Computed values

| compound | system | method | remark | log10(k∞/cm³ molecule⁻¹ s⁻¹) at 100 °C | log10(k∞/cm³ molecule⁻¹ s⁻¹) at 200 °C | log10(k∞/cm³ molecule⁻¹ s⁻¹) at 300 °C | log10(k∞/cm³ molecule⁻¹ s⁻¹) at 400 °C |
|---|---|---|---|---|---|---|---|
| gas-phase reaction Al(CH3)3 + HOSiH2OSiH2OH → Al(OSiH2OSiH2OH)(CH3)2 + CH4 | second reactant: a molecular model of a pair of neighbouring silanols; surface modeled: silica | transition-state theory with Eckart tunneling on PW6B95-D3(BJ)//ωB97X-D3(BJ) | not checked against measurements; a proton relay through the neighboring OH wasn't searched, and can be far lower; overstated, as the saddle lies below the reactants | -12.2 | -12.9 | -13.4 | -13.7 |
| gas-phase ligand exchange Ru(CH3)Cp(CO)2 + SiH2Cl2 → RuCpCl(CO)2 + SiH2ClCH3 | - | transition-state theory with Eckart tunneling on ωB97M-V//ωB97X-D3(BJ) | not checked against measurements; part of the path wasn't followed, so the barrier may be higher | -32.8 | -29.1 | -26.6 | -24.8 |
| exchange reaction HfI4(g) + Si2H6(g) → HfHI3(g) + SiH3SiH2I(g) | - | transition-state theory with Eckart tunneling on PW6B95-D3(BJ)//ωB97X-D3(BJ) | not checked against measurements | -25.7 | -23.3 | -21.7 | -20.6 |
| gas-phase ligand exchange Ru(Me-amd)2(CO)2 + Al(CH3)3 → Ru(Me-amd)(CH3)(CO)2 + Al(Me-amd)(CH3)2 | Me-amd: N,N'-dimethylacetamidinate | transition-state theory with Eckart tunneling on r2SCAN-D4//ωB97X-D3(BJ) | not checked against measurements; overstated, as the saddle lies below the reactants | -14.8 | -15.2 | -15.4 | -15.5 |